Al2InN3 (#36) by DFT-r2SCAN → volume per atom 11.9 A^3/atom
EuSiZn (#194), (11-24) slab by DFT-r2SCAN → surface energy σ 1.09 J m⁻²
calcium azide (Ca(N3)2) (#70) by DFT-r2SCAN → density ρ 2.24 g/cc, formation energy with respect to competing phases 86 meV per atom, atomization energy per atom 4.60 eV/atom [measured: density = 2.2 g/cm³]
MgB3O3(OH)5·5H2O (#2) by DFT-HSE06 → calculated E_g^dir 7.24 eV
ZrAsS (Immm) by HSE06+D3 → Heyd–Scuseria–Ernzerhof (HSE06) bulk modulus B 122 GPa, elastic shear modulus μ at the HSE06 level 83 GPa, HSE06 Young's modulus 202 GPa, Pugh's ratio B/G 1.48, smallest directional shear modulus 58.9 GPa
ScSe5 (#2) by DFT-r2SCAN → magnetization M 0.00 μ_B/atom
Hf6RuSb2 (#189) by DFT-r2SCAN → ΔE_f -0.55 eV/atom
ZrOTe (P4/nmm) by r2SCAN+rVV10 → calculated E_gap 0.84 eV
MnRuGa2 (P4/mmm) by DFT-r2SCAN → density ρ 8.99 g/cc, formation energy with respect to competing phases 94 meV per atom, atomization energy per atom 4.06 eV/atom, DOS at E_F 0.33 per eV per atom
Fe4Ge7Hf4 (#139), double counting: fixed, kelvin: 600 by r2SCAN+DMFT at 600 K with a fixed double counting → DMFT magnetic-ion character of the band-edge states (lesser of the two edge values, 0 if there is no gap or a broad band defines it) 0.00 %
CaO4Pd3 (#223), (111) slab by DFT-r2SCAN → surface energy σ 1.59 J m⁻²
AsNaTe2 (#15) by r2SCAN+rVV10 → magnetization M 0.00 μ_B/atom
Y3Cu (Pnma) by DFT-r2SCAN → B_0 49 GPa
As4BaNi8 (#87) by DFT-r2SCAN → B_0 129 GPa
barium dititanate (BaTi2O5) (#62) by r2SCAN+U → magnetization M 0.00 μ_B/atom
Al2Ru3Si (#65) by isotropic Eliashberg theory in r2SCAN → isotropic Eliashberg T_c (r2SCAN) 0.0 K